DFT results

Compound, Space group, System, Theory, Remark, Result
TaAl3, I4/mmm, "D022 structure, under a constant hydrostatic pressure of 8 GPa, in tension along [100], other stresses relaxed, stress and strain counted from the hydrostatic state", r2SCAN meta-GGA, -, strain enthalpy at 1% tensile strain 1.2 meV/atom; strain enthalpy at 2.5% tensile strain 7.2 meV/atom; strain enthalpy at 5% tensile strain 28.3 meV/atom; strain enthalpy at 7.5% tensile strain 62.2 meV/atom; strain enthalpy at 10% tensile strain 106.9 meV/atom; strain enthalpy at 12.5% tensile strain 159.9 meV/atom
zirconium nitride (ZrN), "Fm-3m, #225", "uniaxial tension along [111] superimposed on a constant hydrostatic tensile stress of 2 GPa, other stress components relaxed, stress and strain relative to the hydrostatic state", r2SCAN meta-GGA, past the first instability in r2SCAN, strain enthalpy at 20% tensile strain 448.0 meV/atom; strain enthalpy at 22.5% tensile strain 558.9 meV/atom; strain enthalpy at 25% tensile strain 679.4 meV/atom; strain enthalpy at 27.5% tensile strain 808.7 meV/atom; strain enthalpy at 30% tensile strain 945.6 meV/atom; strain enthalpy at 32.5% tensile strain 1089.3 meV/atom